First-principles data

[transition-state theory with Eckart tunneling on PW6B95-D3(BJ)//ωB97X-D3(BJ)] silyl-transfer reaction Ga(C2H5)3 + SiH4 → Ga(C2H5)2(SiH3) + C2H6 in the gas phase (remark: not checked against measurements): base-10 logarithm of the limiting high-pressure rate constant k∞ in cm³ molecule⁻¹ s⁻¹ at 100 °C = -30.4, base-10 logarithm of the limiting high-pressure rate constant k∞ in cm³ molecule⁻¹ s⁻¹ at 200 °C = -26.8, base-10 logarithm of the limiting high-pressure rate constant k∞ in cm³ molecule⁻¹ s⁻¹ at 300 °C = -24.4, base-10 logarithm of the limiting high-pressure rate constant k∞ in cm³ molecule⁻¹ s⁻¹ at 400 °C = -22.7
[transition-state theory with Eckart tunneling on PBE0-D3(BJ)//ωB97X-D3(BJ)] gas-phase reaction RuCp2 + Si(NH2)4 → Ru(NHSi(NH2)3)Cp + CpH, second reactant: a molecular model of an amino group; surface modeled: silicon nitride (remark: not checked against measurements; another of the model's groups binds in the highest saddle, which may lie too low): base-10 logarithm of the limiting high-pressure rate constant k∞ in cm³ molecule⁻¹ s⁻¹ at 100 °C = -39.9, base-10 logarithm of the limiting high-pressure rate constant k∞ in cm³ molecule⁻¹ s⁻¹ at 200 °C = -34.6, base-10 logarithm of the limiting high-pressure rate constant k∞ in cm³ molecule⁻¹ s⁻¹ at 300 °C = -31.1, base-10 logarithm of the limiting high-pressure rate constant k∞ in cm³ molecule⁻¹ s⁻¹ at 400 °C = -28.6
[transition-state theory with Eckart tunneling on r2SCAN-D4//ωB97X-D3(BJ)] gas-phase abstraction from Al(C2H5)3 by CH3 to form Al(C2H4)(C2H5)2 and CH4: base-10 logarithm of the limiting high-pressure rate constant k∞ in cm³ molecule⁻¹ s⁻¹ at 100 °C = -16.5, base-10 logarithm of the limiting high-pressure rate constant k∞ in cm³ molecule⁻¹ s⁻¹ at 200 °C = -15.9, base-10 logarithm of the limiting high-pressure rate constant k∞ in cm³ molecule⁻¹ s⁻¹ at 300 °C = -15.4, base-10 logarithm of the limiting high-pressure rate constant k∞ in cm³ molecule⁻¹ s⁻¹ at 400 °C = -15.0
[transition-state theory with Eckart tunneling on r2SCAN-D4//ωB97X-D3(BJ)] the gas-phase addition WOCl4 + NH3 → W(NH2)(OH)Cl4 (remark: not checked against measurements; may be far slower at low pressure): base-10 logarithm of the limiting high-pressure rate constant k∞ in cm³ molecule⁻¹ s⁻¹ at 100 °C = -28.8, base-10 logarithm of the limiting high-pressure rate constant k∞ in cm³ molecule⁻¹ s⁻¹ at 200 °C = -25.6, base-10 logarithm of the limiting high-pressure rate constant k∞ in cm³ molecule⁻¹ s⁻¹ at 300 °C = -23.4, base-10 logarithm of the limiting high-pressure rate constant k∞ in cm³ molecule⁻¹ s⁻¹ at 400 °C = -21.8
[transition-state theory with Eckart tunneling on PW6B95-D3(BJ)//ωB97X-D3(BJ)] the gas-phase protolysis SiH(CH3)3 + HCl → SiHCl(CH3)2 + CH4 (remark: the same calculation in ωB97M-V missed its lab check on rates): base-10 logarithm of the limiting high-pressure rate constant k∞ in cm³ molecule⁻¹ s⁻¹ at 100 °C = -33.3, base-10 logarithm of the limiting high-pressure rate constant k∞ in cm³ molecule⁻¹ s⁻¹ at 200 °C = -29.0, base-10 logarithm of the limiting high-pressure rate constant k∞ in cm³ molecule⁻¹ s⁻¹ at 300 °C = -26.2, base-10 logarithm of the limiting high-pressure rate constant k∞ in cm³ molecule⁻¹ s⁻¹ at 400 °C = -24.2
[transition-state theory with Eckart tunneling on PBE0-D3(BJ)//ωB97X-D3(BJ)] insertion reaction RhCl3 + SiH2 → Rh(SiH2Cl)Cl2 in the gas phase (remark: the same calculation in ωB97M-V missed its lab check on rates; in ωB97M-V at 300 °C it's limited by collisions, so only an upper bound; a ground state's spin is unsure; needs a change of spin, so may be far slower; overstated, as the saddle lies below the reactants; may be far slower at low pressure): log10 k (k in cm³ molecule⁻¹ s⁻¹, 100 °C, singlet path, high-pressure limit) = -9.4, log10 k (k in cm³ molecule⁻¹ s⁻¹, 200 °C, singlet path, high-pressure limit) = -9.3, log10 k (k in cm³ molecule⁻¹ s⁻¹, 300 °C, singlet path, high-pressure limit) = -9.3, log10 k (k in cm³ molecule⁻¹ s⁻¹, 400 °C, singlet path, high-pressure limit) = -9.2
[transition-state theory with Eckart tunneling on r2SCAN-D4//ωB97X-D3(BJ)] SiH3N(CH3)2 + Al(C2H5)3 → SiH2(CH2CH3)(N(CH3)2) + AlH(C2H5)2 ligand-transfer reaction in the gas phase (remark: not checked against measurements): base-10 logarithm of the limiting high-pressure rate constant k∞ in cm³ molecule⁻¹ s⁻¹ at 100 °C = -21.8, base-10 logarithm of the limiting high-pressure rate constant k∞ in cm³ molecule⁻¹ s⁻¹ at 200 °C = -20.8, base-10 logarithm of the limiting high-pressure rate constant k∞ in cm³ molecule⁻¹ s⁻¹ at 300 °C = -20.0, base-10 logarithm of the limiting high-pressure rate constant k∞ in cm³ molecule⁻¹ s⁻¹ at 400 °C = -19.5
[transition-state theory with Eckart tunneling on r2SCAN-D4//ωB97X-D3(BJ)] gas-phase formation of ScBr2Cl and SiH2BrCl from ScBr3 and SiH2Cl2 via ligand exchange (remark: not checked against measurements): base-10 logarithm of the limiting high-pressure rate constant k∞ in cm³ molecule⁻¹ s⁻¹ at 100 °C = -16.4, base-10 logarithm of the limiting high-pressure rate constant k∞ in cm³ molecule⁻¹ s⁻¹ at 200 °C = -16.0, base-10 logarithm of the limiting high-pressure rate constant k∞ in cm³ molecule⁻¹ s⁻¹ at 300 °C = -15.8, base-10 logarithm of the limiting high-pressure rate constant k∞ in cm³ molecule⁻¹ s⁻¹ at 400 °C = -15.6
[transition-state theory with Eckart tunneling on ωB97M-V//ωB97X-D3(BJ)] the gas-phase protolysis BBr3 + HCl → BBr2Cl + HBr (remark: this method missed its lab check on rates): base-10 logarithm of the limiting high-pressure rate constant k∞ in cm³ molecule⁻¹ s⁻¹ at 100 °C = -24.9, base-10 logarithm of the limiting high-pressure rate constant k∞ in cm³ molecule⁻¹ s⁻¹ at 200 °C = -22.3, base-10 logarithm of the limiting high-pressure rate constant k∞ in cm³ molecule⁻¹ s⁻¹ at 300 °C = -20.6, base-10 logarithm of the limiting high-pressure rate constant k∞ in cm³ molecule⁻¹ s⁻¹ at 400 °C = -19.4
[transition-state theory with Eckart tunneling on PW6B95-D3(BJ)//ωB97X-D3(BJ)] the gas-phase protolysis Mo(N(CH3)2)4 + HCl → Mo(N(CH3)2)3Cl + HN(CH3)2 (remark: the same calculation in ωB97M-V missed its lab check on rates; overstated, as the saddle lies below the reactants): base-10 logarithm of the limiting high-pressure rate constant k∞ in cm³ molecule⁻¹ s⁻¹ at 100 °C = -10.8, base-10 logarithm of the limiting high-pressure rate constant k∞ in cm³ molecule⁻¹ s⁻¹ at 200 °C = -11.0, base-10 logarithm of the limiting high-pressure rate constant k∞ in cm³ molecule⁻¹ s⁻¹ at 300 °C = -11.1, base-10 logarithm of the limiting high-pressure rate constant k∞ in cm³ molecule⁻¹ s⁻¹ at 400 °C = -11.2
[transition-state theory with Eckart tunneling on PW6B95-D3(BJ)//ωB97X-D3(BJ) (ωB97X-V for some structures)] gas-phase reaction MoOCl4 + SiH(OSiH3)3 → MoO(Si(OSiH3)3)Cl3 + HCl, second reactant: a molecular model of a hydride; surface modeled: silica (remark: not checked against measurements): base-10 logarithm of the limiting high-pressure rate constant k∞ in cm³ molecule⁻¹ s⁻¹ at 100 °C = -28.7, base-10 logarithm of the limiting high-pressure rate constant k∞ in cm³ molecule⁻¹ s⁻¹ at 200 °C = -25.8, base-10 logarithm of the limiting high-pressure rate constant k∞ in cm³ molecule⁻¹ s⁻¹ at 300 °C = -23.9, base-10 logarithm of the limiting high-pressure rate constant k∞ in cm³ molecule⁻¹ s⁻¹ at 400 °C = -22.5
[transition-state theory with Eckart tunneling on PW6B95-D3(BJ)//ωB97X-D3(BJ) (ωB97X-V for some structures)] gas-phase reaction MoOF4 + cyclo[OSiH2OSiH2OSiH2OSiH2] → MoO(OSiH2OSiH2OSiH2OSiH2F)F3, second reactant: a molecular model of a siloxane ring of four Si; surface modeled: silica (remark: not checked against measurements): base-10 logarithm of the limiting high-pressure rate constant k∞ in cm³ molecule⁻¹ s⁻¹ at 100 °C = -17.8, base-10 logarithm of the limiting high-pressure rate constant k∞ in cm³ molecule⁻¹ s⁻¹ at 200 °C = -17.2, base-10 logarithm of the limiting high-pressure rate constant k∞ in cm³ molecule⁻¹ s⁻¹ at 300 °C = -16.8, base-10 logarithm of the limiting high-pressure rate constant k∞ in cm³ molecule⁻¹ s⁻¹ at 400 °C = -16.5
[transition-state theory with Eckart tunneling on r2SCAN-D4//ωB97X-D3(BJ)] gas-phase formation of RhCl(CO)2 and SiH2ClCH2CHCH2 from Rh(CH2CHCH2)(CO)2 and SiH2Cl2 via ligand exchange (remark: not checked against measurements): base-10 logarithm of the limiting high-pressure rate constant k∞ in cm³ molecule⁻¹ s⁻¹ at 100 °C = -28.2, base-10 logarithm of the limiting high-pressure rate constant k∞ in cm³ molecule⁻¹ s⁻¹ at 200 °C = -25.6, base-10 logarithm of the limiting high-pressure rate constant k∞ in cm³ molecule⁻¹ s⁻¹ at 300 °C = -23.8, base-10 logarithm of the limiting high-pressure rate constant k∞ in cm³ molecule⁻¹ s⁻¹ at 400 °C = -22.6
[transition-state theory with Eckart tunneling on PW6B95-D3(BJ)//ωB97X-D3(BJ)] SiHCl3 + (CH3)2NNH2 → SiHCl2NHN(CH3)2 + HCl (gas-phase protonolysis) (remark: the same calculation in ωB97M-V missed its lab check on rates): base-10 logarithm of the limiting high-pressure rate constant k∞ in cm³ molecule⁻¹ s⁻¹ at 100 °C = -22.8, base-10 logarithm of the limiting high-pressure rate constant k∞ in cm³ molecule⁻¹ s⁻¹ at 200 °C = -21.2, base-10 logarithm of the limiting high-pressure rate constant k∞ in cm³ molecule⁻¹ s⁻¹ at 300 °C = -20.2, base-10 logarithm of the limiting high-pressure rate constant k∞ in cm³ molecule⁻¹ s⁻¹ at 400 °C = -19.5
[transition-state theory with Eckart tunneling on PBE0-D3(BJ)//ωB97X-D3(BJ)] gas-phase abstraction Ir(acac)(CO)2 + OH → Ir(CH3C(O)CHC(CH2)O)(CO)2 + H2O, acac: acetylacetonate (remark: not checked against measurements): base-10 logarithm of the limiting high-pressure rate constant k∞ in cm³ molecule⁻¹ s⁻¹ at 100 °C = -11.1, base-10 logarithm of the limiting high-pressure rate constant k∞ in cm³ molecule⁻¹ s⁻¹ at 200 °C = -11.4, base-10 logarithm of the limiting high-pressure rate constant k∞ in cm³ molecule⁻¹ s⁻¹ at 300 °C = -11.6, base-10 logarithm of the limiting high-pressure rate constant k∞ in cm³ molecule⁻¹ s⁻¹ at 400 °C = -11.7
[transition-state theory with Eckart tunneling on r2SCAN-D4//ωB97X-D3(BJ)] gas-phase reaction CH3C(O)OH + cyclo[NHSiH2NHSiH2] → CH3C(O)OSiH2NHSiH2NH2, second reactant: a molecular model of a silazane ring of two Si; surface modeled: silicon nitride (remark: not checked against measurements; a structure keeps a stray imaginary mode; overstated, as the saddle lies below the reactants): base-10 logarithm of the limiting high-pressure rate constant k∞ in cm³ molecule⁻¹ s⁻¹ at 100 °C = -10.1, base-10 logarithm of the limiting high-pressure rate constant k∞ in cm³ molecule⁻¹ s⁻¹ at 200 °C = -11.0, base-10 logarithm of the limiting high-pressure rate constant k∞ in cm³ molecule⁻¹ s⁻¹ at 300 °C = -11.7, base-10 logarithm of the limiting high-pressure rate constant k∞ in cm³ molecule⁻¹ s⁻¹ at 400 °C = -12.1
[transition-state theory with Eckart tunneling on PW6B95-D3(BJ)//ωB97X-D3(BJ)] gas-phase oxidative addition RhCp(CO) + CH3CH2I → Rh(C2H5)CpI(CO) (remark: the same calculation in ωB97M-V missed its lab check on rates; overstated, as the saddle lies below the reactants; may be far slower at low pressure; backside and radical paths weren't searched): base-10 logarithm of the limiting high-pressure rate constant k∞ in cm³ molecule⁻¹ s⁻¹ at 100 °C = -12.1, base-10 logarithm of the limiting high-pressure rate constant k∞ in cm³ molecule⁻¹ s⁻¹ at 200 °C = -12.9, base-10 logarithm of the limiting high-pressure rate constant k∞ in cm³ molecule⁻¹ s⁻¹ at 300 °C = -13.3, base-10 logarithm of the limiting high-pressure rate constant k∞ in cm³ molecule⁻¹ s⁻¹ at 400 °C = -13.6
[transition-state theory with Eckart tunneling on ωB97M-V//ωB97X-D3(BJ)] addition reaction RuO4 + H2 → RuH(O)3(OH) in the gas phase (remark: not checked against measurements; may be far slower at low pressure): base-10 logarithm of the limiting high-pressure rate constant k∞ in cm³ molecule⁻¹ s⁻¹ at 100 °C = -42.5, base-10 logarithm of the limiting high-pressure rate constant k∞ in cm³ molecule⁻¹ s⁻¹ at 200 °C = -37.1, base-10 logarithm of the limiting high-pressure rate constant k∞ in cm³ molecule⁻¹ s⁻¹ at 300 °C = -32.9, base-10 logarithm of the limiting high-pressure rate constant k∞ in cm³ molecule⁻¹ s⁻¹ at 400 °C = -29.8
[transition-state theory with Eckart tunneling on PW6B95-D3(BJ)//ωB97X-D3(BJ)] gas-phase formation of IrH(CO)3 and AlH2(CH2CHCH2) from Ir(CH2CHCH2)(CO)3 and AlH3 via ligand exchange (remark: not checked against measurements): base-10 logarithm of the limiting high-pressure rate constant k∞ in cm³ molecule⁻¹ s⁻¹ at 100 °C = -13.0, base-10 logarithm of the limiting high-pressure rate constant k∞ in cm³ molecule⁻¹ s⁻¹ at 200 °C = -13.0, base-10 logarithm of the limiting high-pressure rate constant k∞ in cm³ molecule⁻¹ s⁻¹ at 300 °C = -12.9, base-10 logarithm of the limiting high-pressure rate constant k∞ in cm³ molecule⁻¹ s⁻¹ at 400 °C = -12.9
[transition-state theory with Eckart tunneling on CCSD(T)//ωB97X-D3(BJ)] insertion reaction SiH(CH3)3 + SiH2 → CH3Si(CH3)2SiH3 in the gas phase (remark: the same calculation in ωB97M-V missed its lab check on rates; in ωB97M-V at 300 °C it's limited by collisions, so only an upper bound; a lower saddle may exist; overstated, as the saddle lies below the reactants; may be far slower at low pressure): base-10 logarithm of the limiting high-pressure rate constant k∞ in cm³ molecule⁻¹ s⁻¹ at 100 °C = -9.3, base-10 logarithm of the limiting high-pressure rate constant k∞ in cm³ molecule⁻¹ s⁻¹ at 200 °C = -9.3, base-10 logarithm of the limiting high-pressure rate constant k∞ in cm³ molecule⁻¹ s⁻¹ at 300 °C = -9.4, base-10 logarithm of the limiting high-pressure rate constant k∞ in cm³ molecule⁻¹ s⁻¹ at 400 °C = -9.6
[transition-state theory with Eckart tunneling on r2SCAN-D4//ωB97X-D3(BJ)] the gas-phase oxidative addition RhCl(CO)2 + N2H4 → Rh(NH2)2Cl(CO)2 (remark: the same calculation in ωB97M-V missed its lab check on rates; spin-contaminated; may be far slower at low pressure; the pair may be trapped as a complex): base-10 logarithm of the limiting high-pressure rate constant k∞ in cm³ molecule⁻¹ s⁻¹ at 100 °C = -17.1, base-10 logarithm of the limiting high-pressure rate constant k∞ in cm³ molecule⁻¹ s⁻¹ at 200 °C = -16.5, base-10 logarithm of the limiting high-pressure rate constant k∞ in cm³ molecule⁻¹ s⁻¹ at 300 °C = -16.1, base-10 logarithm of the limiting high-pressure rate constant k∞ in cm³ molecule⁻¹ s⁻¹ at 400 °C = -15.8
[transition-state theory with Eckart tunneling on r2SCAN-D4//ωB97X-D3(BJ)] gas-phase reaction WF6 + SiH(OSiH3)3 → W(Si(OSiH3)3)F5 + HF, second reactant: a molecular model of a hydride; surface modeled: silica (remark: not checked against measurements): base-10 logarithm of the limiting high-pressure rate constant k∞ in cm³ molecule⁻¹ s⁻¹ at 100 °C = -42.8, base-10 logarithm of the limiting high-pressure rate constant k∞ in cm³ molecule⁻¹ s⁻¹ at 200 °C = -36.9, base-10 logarithm of the limiting high-pressure rate constant k∞ in cm³ molecule⁻¹ s⁻¹ at 300 °C = -33.0, base-10 logarithm of the limiting high-pressure rate constant k∞ in cm³ molecule⁻¹ s⁻¹ at 400 °C = -30.2
[transition-state theory with Eckart tunneling on PW6B95-D3(BJ)//ωB97X-D3(BJ)] In(CH3)3 + HCl → In(CH3)2Cl + CH4 (gas-phase protonolysis) (remark: the same calculation in ωB97M-V missed its lab check on rates): base-10 logarithm of the limiting high-pressure rate constant k∞ in cm³ molecule⁻¹ s⁻¹ at 100 °C = -14.9, base-10 logarithm of the limiting high-pressure rate constant k∞ in cm³ molecule⁻¹ s⁻¹ at 200 °C = -14.6, base-10 logarithm of the limiting high-pressure rate constant k∞ in cm³ molecule⁻¹ s⁻¹ at 300 °C = -14.4, base-10 logarithm of the limiting high-pressure rate constant k∞ in cm³ molecule⁻¹ s⁻¹ at 400 °C = -14.2
[transition-state theory with Eckart tunneling on PBE0-D3(BJ)//ωB97X-D3(BJ)] the gas-phase abstraction Pt(CH3)2(cod) + CH3 → Pt(CH2)(CH3)(cod) + CH4, cod: 1,5-cyclooctadiene (remark: not checked against measurements): base-10 logarithm of the limiting high-pressure rate constant k∞ in cm³ molecule⁻¹ s⁻¹ at 100 °C = -16.4, base-10 logarithm of the limiting high-pressure rate constant k∞ in cm³ molecule⁻¹ s⁻¹ at 200 °C = -15.8, base-10 logarithm of the limiting high-pressure rate constant k∞ in cm³ molecule⁻¹ s⁻¹ at 300 °C = -15.4, base-10 logarithm of the limiting high-pressure rate constant k∞ in cm³ molecule⁻¹ s⁻¹ at 400 °C = -15.0